Computed values

According to EAM (force field), TiTa₄ (R3̄m) (-2.4% biaxial strain in the (0001) plane) has a lowest optical phonon at the zone centre (negative if imaginary) of 104.8 cm⁻¹.
According to DFT (r2SCAN), NaBa₂TaO₅ (Immm) has a lowest optical phonon at the zone centre (negative if imaginary) of -118.0 cm⁻¹, a mean electronic relative permittivity of 3.830 and a long-wavelength refractive index (mean over directions) of 1.957.
According to PET-OMAD-S (machine-learned potential), Mg₂PbGePAs₃ (P1) (on the lattice of Mg2SnPbPAs3) has a lowest optical phonon at the zone centre (negative if imaginary) of 55.61 cm⁻¹.
According to DFT (r2SCAN), LaBiSc₂O₆ (R3) has a lowest optical phonon at the zone centre (negative if imaginary) of 82.38 cm⁻¹.